crystal  symmetry  case  theory  remark  isotropic ²⁹Si hyperfine coupling a [MHz]  axial ²⁹Si hyperfine coupling b (A∥ = a + 2b) [MHz]
4H-SiC  P63mc  vanadium (V, which isn't a vacancy) on Si's site next to a vacancy of C, 4H polytype, charge -2, spin 1/2, on the hexagonal site of C and the quasi-cubic site of Si, about Cs symmetry, nucleus: Si with 3 C at 1.91 to 1.92 Å and 1 V at 2.49 Å, 2.49 Å from the atom with the most spin  PBEsol on HSE06 geometries  the isotropic part lacks core polarization  57.7  4.34